DFT results

the transition state for F penetration into the Al-terminated NiAl(100) surface (Γ_F = 4.5 nm⁻² (3 atoms per cell), only the most weakly bound adatom displaced, between the most stable site 0–2.15 Å deep and the most stable site 2.15–4.3 Å deep) was studied in rev-vdW-DF2, where its Δz of F from the topmost clean-surface atoms (positive outward) equals -3.82 Å, its shortest d(F–Al) equals 1.81 Å, its shortest d(F–Ni) equals 2.01 Å, its distance d_F–F to the nearest neighbouring F of the overlayer equals 6.75 Å and its Bader charge on F equals -1.01 e.
The reaction La-O + HBr → La-Br + H-O of one molecule with one La-O bond in amorphous La2Si2O7 (at one 2.52 Å bond picked as typical, with the attacked La bonded to 8 O, and the leaving O to 1 Si and 3 La at angles of 96°, 113° and 125° to the bond) was studied in r2SCAN+rVV10 (remark: this method missed its lab check on reaction energies; a learned potential made the glass; other bonds change too; the search is unsure in glasses with a metal; the molecule falls apart with no barrier; the attacked bond doesn't fully break), where its reaction Gibbs energy at 25 °C and 1 bar partial pressure of each gas equals 1.26 eV, its reaction Gibbs energy at 400 °C and 1 bar partial pressure of each gas equals 1.87 eV and its reaction Gibbs energy at 900 °C and 1 bar partial pressure of each gas equals 2.65 eV.
Within rev-vdW-DF2, the dissociation of SiH3CH3* into CH3* and SiH3* on the Si-terminated TaSi2(10-12) slab precovered by CH3O at 7.9 per nm² (A = 1.53 nm²) (remark: the layer has a lower arrangement that the search missed; the barrier may be too high, as the path starts above the reactants' lowest state; the surface itself rearranges; counts from the reactant's rearranged layer; the top may be too high, as its layer is in a higher form than the reactant's; the search may have missed a lower arrangement of the layer; may include a further rebuilding of the surface) is found to have a C-Si separation at the saddle point for the dissociating bond of 2.15 Å, an abs(ν_imag) at the TS, rigid slab of 499 cm-1, a net adsorbate charge at the transition state from Bader analysis of -0.21 e and a ZPE(TS) − ZPE(reactant state) of -0.03 eV.
Be-Sn co-doped wurtzite AlN with 8.33% Be and 8.33% Sn on the cation sites (zero stress, single Al40Be4Sn4N48 SQS, lowest-energy unconstrained switching path found, 48 f.u. reversed) was studied in HSE06 on r2SCAN+rVV10 geometries (remark: not checked against measurements), where its ferroelectric switching barrier equals 82.0 meV per formula unit.